Task: estimate the HSE06 result for ThNI [R-3m].
Answer: computed direct gap E$_{g}$^dir 2.88 eV

Q: What does HSE06 give for Cu$_{2}$CdSiSe$_{2}$S$_{2}$ [C2, #5]?
A: The computed direct gap E$_{g}$^dir is 1.88 eV and the computed electronic band gap E$_{g}$ with SOC included is 1.85 eV.

Task: estimate the r2SCANh result for Cu2HgSnTeSe3 [Cm].
Answer: computed direct gap E$_{g}$^dir 0.24 eV, ρ 6.50 g/cm3 and energy relative to the most stable decomposition products 14 meV/atom

Q: What does r2SCAN+rVV10 give for Cs$_{6}$SeCl$_{4}$ [R-3c, #167]?
A: The computed direct gap E$_{g}$^dir is 2.32 eV.

Task: estimate the HSE06 result for GdInO3 [P63cm].
Answer: computed direct gap E$_{g}$^dir 3.70 eV and computed electronic band gap E$_{g}$ with SOC included 3.45 eV

Task: estimate the HSE06 result for argyrodite Cu$_{7}$PS$_{6}$ [P2$_{1}$3, #198].
Answer: computed direct gap E$_{g}$^dir 2.08 eV, ρ 4.85 g/cm3 and energy relative to the most stable decomposition products 24 meV/atom

Task: estimate the HSE06+D3 result for Ag$_{2}$HgSiSe$_{4}$ [I-4, #82].
Answer: computed direct gap E$_{g}$^dir 1.51 eV, computed electronic band gap E$_{g}$ with SOC included 1.41 eV, ρ 6.37 g/cm3 and energy relative to the most stable decomposition products 18 meV/atom

Q: What does HSE06+D3 give for Na$_{2}$GeTeO$_{6}$ [P-31c, #163]?
A: The computed direct gap E$_{g}$^dir is 5.27 eV, the computed electronic band gap E$_{g}$ with SOC included is 5.20 eV, the ρ is 4.91 g/cm3 and the energy relative to the most stable decomposition products is -53 meV/atom.

Q: What does HSE06 give for SrGa2Te2Se2 [Cccm]?
A: The computed direct gap E$_{g}$^dir is 1.92 eV, the computed electronic band gap E$_{g}$ with SOC included is 1.78 eV, the ρ is 4.94 g/cm3 and the energy relative to the most stable decomposition products is 18 meV/atom.

Task: estimate the r2SCANh result for CuGa3As2Te2 [P-4m2].
Answer: computed direct gap E$_{g}$^dir 0.90 eV, computed electronic band gap E$_{g}$ with SOC included 0.76 eV, ρ 5.67 g/cm3 and energy relative to the most stable decomposition products 18 meV/atom

Q: What does HSE06 give for KNaZnP$_{2}$O$_{7}$ [P2$_{1}$/c, #14]?
A: The computed direct gap E$_{g}$^dir is 6.38 eV.

Task: estimate the HSE06 result for CBrF$_{3}$ [Cmc2$_{1}$, #36].
Answer: computed direct gap E$_{g}$^dir 6.36 eV

Task: estimate the HSE06 result for Ba$_{2}$H$_{2}$S [P-3m1, #164].
Answer: computed direct gap E$_{g}$^dir 3.44 eV and computed electronic band gap E$_{g}$ with SOC included 3.05 eV

Q: What does HSE06 give for alpha-Mg$_{2}$C$_{3}$?
A: The computed direct gap E$_{g}$^dir is 3.54 eV, the ρ is 2.24 g/cm3 and the energy relative to the most stable decomposition products is 162 meV/atom.
When Mg2C3 (Pnnm) is measured, the density is 2.21 g/cm³ (X-ray density).

Q: What does HSE06+D3 give for CaB$_{2}$C$_{2}$ [I4/mcm, #140]?
A: The computed direct gap E$_{g}$^dir is 1.67 eV, the ρ is 2.79 g/cm3 and the energy relative to the most stable decomposition products is -83 meV/atom.

Q: What does r²SCAN give for Cd2AuAlS4 [Fmm2]?
A: The computed direct gap E$_{g}$^dir is 2.39 eV.

Q: What does HSE06 give for monoclinic BiAl(BO3)2 [C2, monoclinic]?
A: The computed direct gap E$_{g}$^dir is 6.18 eV and the computed electronic band gap E$_{g}$ with SOC included is 5.16 eV.

Q: What does HSE06 give for Ba$_{2}$(O$_{2}$)F$_{2}$ [C2/m, #12]?
A: The computed direct gap E$_{g}$^dir is 4.95 eV, the computed electronic band gap E$_{g}$ with SOC included is 4.95 eV, the ρ is 5.28 g/cm3 and the energy relative to the most stable decomposition products is 22 meV/atom.

Task: estimate the HSE06 result for Rb$_{2}$MgBr$_{4}$ [I4/mmm, #139].
Answer: computed direct gap E$_{g}$^dir 5.29 eV

Task: estimate the r2SCAN+rVV10 result for Sc$_{2}$Te$_{3}$ [Fddd, #70] (nonmagnetic calculation).
Answer: computed direct gap E$_{g}$^dir 0.23 eV

Task: estimate the HSE06 result for La$_{3}$AsS$_{6}$ [Cmc2$_{1}$, #36].
Answer: computed direct gap E$_{g}$^dir 2.85 eV and computed electronic band gap E$_{g}$ with SOC included 2.70 eV

Q: What does HSE06 give for SnVO$_{4}$ [Cmmm, #65]?
A: The computed direct gap E$_{g}$^dir is 2.90 eV, the ρ is 5.98 g/cm3 and the energy relative to the most stable decomposition products is 34 meV/atom.

Q: What does HSE06 give for Ba2SrUO6 [R-3]?
A: The computed direct gap E$_{g}$^dir is 4.21 eV.

Task: estimate the r²SCAN result for Cu$_{4}$Mo$_{5}$O$_{17}$ [P-1, #2].
Answer: computed direct gap E$_{g}$^dir 0.90 eV